r2SCAN gives the Sc-Ag-Ga compound Sc2Ag3Ga2 (space group Cmmm) a ħω_p (intraband, unscreened) of 3.76 eV, a minimum unscreened plasma energy over polarizations of 3.32 eV, a first (lowest) plasmon energy of 11.86 eV, a solar-weighted absorptance of an optically thick sample of 42 %, a luminous transmittance T_lum for a 10 nm thin film of 22 % and a spectral width of the indefinite-permittivity range of 0.00 eV. r2SCAN predicts that V6MnGa (space group Pm-3) has a ħω_p (intraband, unscreened) of 2.80 eV, a first (lowest) plasmon energy of 20.40 eV, a localized surface plasmon resonance quality factor −ε_1/ε_2 at 633 nm of 0.27, a solar-weighted absorptance of an optically thick sample of 34 %, a luminous transmittance T_lum for a 10 nm thin film of 17 % and a mean imaginary dielectric constant ε₂ due to interband transitions at wavelengths of 800 to 2500 nm of 71.